First-principles data

Within HSE06 on r2SCAN+rVV10 geometries, Gd-substituted m-phase HfO<sub>2</sub> (P21/c) with a Gd cation fraction of 6.25% and a compensating O-vacancy fraction of 1.56% (Hf<sub>30</sub>Gd<sub>2</sub>O<sub>63</sub> SQS supercell, one configuration, matched to the polar phase's (111) plane at 0% biaxial strain, own lowest-energy orientation) (remark: not checked against measurements; the monoclinic phase is strongly distorted; 4f levels left out) is found to have a highest occupied energy level vs. that of the ferroelectric Pca2_1 film, aligned on the anions of -0.05 eV and a CBO with respect to the polar Pca21 film, aligned at the anions of 0.62 eV.

non-polar orthorhombic (Pbcn) HfO2 with Ce on 6.25% of the cation sites (clamped to the polar phase's (001) plane at +1% biaxial strain, in its own lowest orientation, one quasi-random Hf30Ce2O64 cell) was studied in HSE06 on r2SCAN+rVV10 geometries (remark: not checked against measurements), where its highest occupied energy level vs. that of the ferroelectric Pca2_1 film, aligned on the anions equals -0.26 eV and its CBO with respect to the polar Pca21 film, aligned at the anions equals -0.21 eV.

Within HSE06 on r2SCAN+rVV10 geometries, Ba-doped tetragonal (P42/nmc) Hf<sub>0.5</sub>Zr<sub>0.5</sub>O<sub>2</sub> with Ba on 3.12% of cation sites and compensating vacancies on 1.56% of O sites (Zr<sub>16</sub>Hf<sub>15</sub>BaO<sub>63</sub> SQS supercell, one configuration, matched to the polar phase's (111) plane at -2% biaxial strain, own lowest-energy orientation) (remark: not checked against measurements; the tetragonal cell is distorted, and is tetragonal only on average) is found to have a highest occupied energy level vs. that of the ferroelectric Pca2_1 film, aligned on the anions of -0.01 eV and a CBO with respect to the polar Pca21 film, aligned at the anions of 0.22 eV.

Sr-doped tetragonal (P42/nmc) Hf<sub>0.5</sub>Zr<sub>0.5</sub>O<sub>2</sub> with Sr on 3.12% of cation sites and compensating vacancies on 1.56% of O sites (Zr<sub>16</sub>Hf<sub>15</sub>SrO<sub>63</sub> SQS supercell, one configuration, matched to the polar phase's (111) plane at -1% biaxial strain, own lowest-energy orientation) was studied in HSE06 on r2SCAN+rVV10 geometries (remark: not checked against measurements; the tetragonal cell is distorted, and is tetragonal only on average), where its highest occupied energy level vs. that of the ferroelectric Pca2_1 film, aligned on the anions equals 0.00 eV and its CBO with respect to the polar Pca21 film, aligned at the anions equals 0.35 eV.

Sc-substituted Pbca HfO<sub>2</sub> (antipolar orthorhombic), Sc/(all cations) = 12.5%, compensating O vacancy site fraction = 3.12% (Hf<sub>28</sub>Sc<sub>4</sub>O<sub>62</sub> SQS supercell, one configuration, matched to the polar phase's (111) plane at -2% biaxial strain, own lowest-energy orientation) was studied in HSE06 on r2SCAN+rVV10 geometries (remark: not checked against measurements), where its highest occupied energy level vs. that of the ferroelectric Pca2_1 film, aligned on the anions equals -0.11 eV and its CBO with respect to the polar Pca21 film, aligned at the anions equals -0.19 eV.

O-deficient t-ZrO<sub>2</sub> (P42/nmc) with 3.12% of O sites vacant and uncompensated (in-plane lattice fixed to that of the (111)-oriented polar phase under +2% biaxial strain, own lowest-energy orientation, Zr<sub>32</sub>O<sub>62</sub> supercell) was studied in HSE06 on r2SCAN+rVV10 geometries (remark: not checked against measurements), where its highest occupied energy level vs. that of the ferroelectric Pca2_1 film, aligned on the anions equals 0.39 eV and its CBO with respect to the polar Pca21 film, aligned at the anions equals 0.17 eV.

Ti:HfO<sub>2</sub> in the non-polar Pbcn phase, 6.25% Ti on cation sites (Hf<sub>30</sub>Ti<sub>2</sub>O<sub>64</sub> SQS supercell, one configuration, matched to the polar phase's (001) plane at 0% biaxial strain, own lowest-energy orientation) was studied in HSE06 on r2SCAN+rVV10 geometries (remark: not checked against measurements), where its highest occupied energy level vs. that of the ferroelectric Pca2_1 film, aligned on the anions equals -0.29 eV and its CBO with respect to the polar Pca21 film, aligned at the anions equals 0.13 eV.

Within HSE06 on r2SCAN+rVV10 geometries, Sn:HfO<sub>2</sub> in the non-polar Pbcn phase, 6.25% Sn on cation sites (Hf<sub>30</sub>Sn<sub>2</sub>O<sub>64</sub> SQS supercell, one configuration, matched to the polar phase's (001) plane at -2% biaxial strain, own lowest-energy orientation) (remark: not checked against measurements) is found to have a highest occupied energy level vs. that of the ferroelectric Pca2_1 film, aligned on the anions of -0.43 eV and a CBO with respect to the polar Pca21 film, aligned at the anions of 0.02 eV.

Within HSE06 on r2SCAN+rVV10 geometries, monoclinic (P21/c) Hf0.5Zr0.5O2 with Gd on 12.5% of the cation sites and compensating vacancies on 3.12% of the O sites (clamped to the polar phase's (001) plane at 0% biaxial strain, in its own lowest orientation, one quasi-random Hf14Zr14Gd4O62 cell) (remark: not checked against measurements; 4f levels left out) is found to have a highest occupied energy level vs. that of the ferroelectric Pca2_1 film, aligned on the anions of -0.05 eV and a CBO with respect to the polar Pca21 film, aligned at the anions of -0.13 eV.

Within HSE06 on r2SCAN+rVV10 geometries, antipolar orthorhombic (Pbca) Hf0.5Zr0.5O2 with Sr on 6.25% of the cation sites and compensating vacancies on 3.12% of the O sites (clamped to the polar phase's (111) plane at -2% biaxial strain, in its own lowest orientation, one quasi-random Hf15Zr15Sr2O62 cell) (remark: not checked against measurements) is found to have a highest occupied energy level vs. that of the ferroelectric Pca2_1 film, aligned on the anions of -0.10 eV and a CBO with respect to the polar Pca21 film, aligned at the anions of 0.17 eV.

Within HSE06 on r2SCAN+rVV10 geometries, Mg-substituted m-phase Hf<sub>0.5</sub>Zr<sub>0.5</sub>O<sub>2</sub> (P21/c) with a Mg cation fraction of 6.25% and a compensating O-vacancy fraction of 3.12% (Hf<sub>15</sub>Zr<sub>15</sub>Mg<sub>2</sub>O<sub>62</sub> SQS supercell, one configuration, matched to the polar phase's (111) plane at -2% biaxial strain, own lowest-energy orientation) (remark: not checked against measurements; the monoclinic phase is strongly distorted) is found to have a highest occupied energy level vs. that of the ferroelectric Pca2_1 film, aligned on the anions of -0.12 eV and a CBO with respect to the polar Pca21 film, aligned at the anions of -0.06 eV.

Al-substituted Pbca HfO<sub>2</sub> (antipolar orthorhombic), Al/(all cations) = 12.5%, compensating O vacancy site fraction = 3.12% (Hf<sub>28</sub>Al<sub>4</sub>O<sub>62</sub> SQS supercell, one configuration, matched to the polar phase's (001) plane at 0% biaxial strain, own lowest-energy orientation) was studied in HSE06 on r2SCAN+rVV10 geometries (remark: not checked against measurements; a more distorted form of the stress-free polar phase is lower), where its highest occupied energy level vs. that of the ferroelectric Pca2_1 film, aligned on the anions equals 0.08 eV and its CBO with respect to the polar Pca21 film, aligned at the anions equals 0.13 eV.

Within HSE06 on r2SCAN+rVV10 geometries, Ca-substituted Pbca HfO<sub>2</sub> (antipolar orthorhombic), Ca/(all cations) = 6.25%, compensating O vacancy site fraction = 3.12% (Hf<sub>30</sub>Ca<sub>2</sub>O<sub>62</sub> SQS supercell, one configuration, matched to the polar phase's (001) plane at -2% biaxial strain, own lowest-energy orientation) (remark: not checked against measurements) is found to have a highest occupied energy level vs. that of the ferroelectric Pca2_1 film, aligned on the anions of -0.09 eV and a CBO with respect to the polar Pca21 film, aligned at the anions of 0.02 eV.

Within HSE06 on r2SCAN+rVV10 geometries, Ca-substituted m-phase Hf<sub>0.5</sub>Zr<sub>0.5</sub>O<sub>2</sub> (P21/c) with a Ca cation fraction of 6.25% and a compensating O-vacancy fraction of 3.12% (Hf<sub>15</sub>Zr<sub>15</sub>Ca<sub>2</sub>O<sub>62</sub> SQS supercell, one configuration, matched to the polar phase's (111) plane at +2% biaxial strain, own lowest-energy orientation) (remark: not checked against measurements) is found to have a highest occupied energy level vs. that of the ferroelectric Pca2_1 film, aligned on the anions of -0.20 eV and a CBO with respect to the polar Pca21 film, aligned at the anions of -0.09 eV.

Lu-substituted m-phase Hf<sub>0.5</sub>Zr<sub>0.5</sub>O<sub>2</sub> (P21/c) with a Lu cation fraction of 6.25% and a compensating O-vacancy fraction of 1.56% (Hf<sub>15</sub>Zr<sub>15</sub>Lu<sub>2</sub>O<sub>63</sub> SQS supercell, one configuration, matched to the polar phase's (111) plane at +2% biaxial strain, own lowest-energy orientation) was studied in HSE06 on r2SCAN+rVV10 geometries (remark: not checked against measurements), where its highest occupied energy level vs. that of the ferroelectric Pca2_1 film, aligned on the anions equals -0.19 eV and its CBO with respect to the polar Pca21 film, aligned at the anions equals -0.12 eV.

tetragonal (P42/nmc) HfO2 with Sc on 6.25% of the cation sites and compensating vacancies on 1.56% of the O sites (clamped to the polar phase's (001) plane at 0% biaxial strain, in its own lowest orientation, one quasi-random Hf30Sc2O63 cell) was studied in HSE06 on r2SCAN+rVV10 geometries (remark: not checked against measurements; the tetragonal cell is distorted, and is tetragonal only on average), where its highest occupied energy level vs. that of the ferroelectric Pca2_1 film, aligned on the anions equals -0.09 eV and its CBO with respect to the polar Pca21 film, aligned at the anions equals 0.53 eV.

Within HSE06 on r2SCAN+rVV10 geometries, Ga-substituted m-phase Hf<sub>0.5</sub>Zr<sub>0.5</sub>O<sub>2</sub> (P21/c) with a Ga cation fraction of 12.5% and a compensating O-vacancy fraction of 3.12% (Hf<sub>14</sub>Zr<sub>14</sub>Ga<sub>4</sub>O<sub>62</sub> SQS supercell, one configuration, matched to the polar phase's (111) plane at +2% biaxial strain, own lowest-energy orientation) (remark: not checked against measurements; the polar phase is strongly distorted) is found to have a highest occupied energy level vs. that of the ferroelectric Pca2_1 film, aligned on the anions of 0.02 eV and a CBO with respect to the polar Pca21 film, aligned at the anions of -0.05 eV.